Pt<sub>2</sub>AgB (P2<sub>1</sub>/m)
functional: PBEsol
density of states within about 0.4 eV of the Fermi level: 0.262 states/eV per atom

T2-Ta<sub>5</sub>B<sub>2</sub>Si, neutral B-on-Si antisite (B<sub>Si</sub>), 32-atom supercell
functional: r2SCAN-L
density of states within about 0.4 eV of the Fermi level: 0.383 states/eV per atom

RhPt<sub>8</sub>Pd<sub>2</sub> (C2/m)
functional: WC
density of states within about 0.4 eV of the Fermi level: 1.581 states/eV per atom

Ta4Nb (I4/m), neutral Nb vacancy, 25-atom cell
functional: PBEsol
density of states within about 0.4 eV of the Fermi level: 1.276 states/eV per atom

Ta<sub>7</sub>Ru<sub>6</sub>B<sub>8</sub> (P6/m)
functional: r2SCAN+SOC
density of states within about 0.4 eV of the Fermi level: 0.366 states/eV per atom

Y<sub>5</sub>Ni<sub>2</sub>Te (Fmmm), Br replacing Te (Br<sub>Te</sub>), on 1 of 4 sublattice sites
functional: PBEsol
density of states within about 0.4 eV of the Fermi level: 1.008 states/eV per atom

A15 Cr<sub>3</sub>Ge
functional: LDA
density of states within about 0.4 eV of the Fermi level: 0.731 states/eV per atom

SrPtGa<sub>6</sub> (P4/mmm)
functional: r2SCAN+D3(BJ)+SOC
density of states within about 0.4 eV of the Fermi level: 0.269 states/eV per atom